Calculated properties

1. V2Mo2C3 in C2/m: DFT (r2SCAN) magnetization M 0.0 Bohr magnetons per atom
2. Nb3Ge5 in P-4n2: DFT (r2SCAN) magnetization M 0.0 Bohr magnetons per atom
3. Ni₃Te₅ in #194: r2SCAN+rVV10 magnetization M 0.0 Bohr magnetons per atom
4. BeGeO₃ in #167: DFT (r2SCAN) magnetization M 0.0 Bohr magnetons per atom
5. Re2Si in C2/m: DFT (r2SCAN) magnetization M 0.0 Bohr magnetons per atom
6. HfO₄W in #4: r2SCAN+U (remark: the magnetic order is undecided) magnetization M 0.3 Bohr magnetons per atom
7. LaNi₅O₂₀Sr₉ in #79: r2SCAN+U magnetization M 0.0 Bohr magnetons per atom
8. PmP2O6Br in P21/c: r2SCAN+rVV10 (remark: 4f moments left out) magnetization M 0.0 Bohr magnetons per atom
9. CoEr₄Mg in #216: DFT (r2SCAN) (remark: 4f moments left out) magnetization M 0.0 Bohr magnetons per atom
10. Ge₂LaO₂₄Sr₇V₆ in #166: DFT (PBEsol) (remark: the magnetic order is undecided) magnetization M 0.0 Bohr magnetons per atom
11. CaO₄Sn₂ in #74: DFT (r2SCAN) magnetization M 0.0 Bohr magnetons per atom
12. FeO₆Sc₃ in #33: hybrid DFT (HSE06) magnetization M 0.0 Bohr magnetons per atom
13. Ti3SiO8 in Pnn2: r2SCAN+U magnetization M 0.0 Bohr magnetons per atom
14. MnRh₄W₃ in #25: DFT (r2SCAN) magnetization M 0.0 Bohr magnetons per atom
15. V2OTe2 in I4/mmm: r2SCAN+rVV10 magnetization M 0.0 Bohr magnetons per atom
16. CuFe₅O₈ in #216: r2SCAN+U+rVV10 magnetization M 1.1 Bohr magnetons per atom [experiment: Cu0.5Fe2.5O4 (alloy, spinel, Fd-3m): saturation moment per atom = 0.723 μB (polycrystal, quenched from 1150 °C)]
17. BiFeO₃ in #9: r2SCAN+rVV10 magnetization M 0.0 Bohr magnetons per atom [experiment: BiFeO3 (perovskite): saturation moment per atom = 0.01 μB (in a saturating field, 5 K, weak ferromagnetism of canted antiferromagnet, epitaxial film, SQUID magnetometry)]
18. Re2RuZn2P3 in P3m1: r2SCAN+rVV10 magnetization M 0.0 Bohr magnetons per atom
19. MoSn₂Te₅ in #164: r2SCAN+rVV10 (remark: the magnetic order is undecided) magnetization M 0.0 Bohr magnetons per atom
20. AgIr₂O₆Sc in #62: DFT (r2SCAN) magnetization M 0.0 Bohr magnetons per atom
21. Ca₄PbTe₅ in #87: r2SCAN+rVV10 magnetization M 0.0 Bohr magnetons per atom
22. cristobalite-type BO₄P in #82: DFT (r2SCAN) magnetization M 0.0 Bohr magnetons per atom
23. AlGe₃Mo₂ in #1: DFT (r2SCAN) magnetization M 0.0 Bohr magnetons per atom
24. AsGaMgPo in #160: DFT (r2SCAN) magnetization M 0.0 Bohr magnetons per atom
25. Ca₉La₂O₉ in #139: DFT (r2SCAN) magnetization M 0.0 Bohr magnetons per atom
26. I₄InLi in #14: r2SCAN+rVV10 magnetization M 0.0 Bohr magnetons per atom
27. O₅Pt₃Rh in #6: DFT (r2SCAN) (remark: the magnetic order is undecided) magnetization M 0.0 Bohr magnetons per atom
28. CrHoO₄ in #14: DFT (r2SCAN) (remark: 4f moments left out) magnetization M 0.2 Bohr magnetons per atom
29. C₁₀Ca₃CrFe₄Lu₂ in #38: DFT (PBEsol) magnetization M 0.0 Bohr magnetons per atom
30. CaCo₂O₄ in #91: DFT (r2SCAN) (remark: the magnetic order is undecided) magnetization M 0.0 Bohr magnetons per atom
31. AlH₂Mn₈ScTi₆ in #123: DFT (r2SCAN) magnetization M 0.8 Bohr magnetons per atom
32. Mn₂RuSn in #119: DFT (r2SCAN) magnetization M 0.0 Bohr magnetons per atom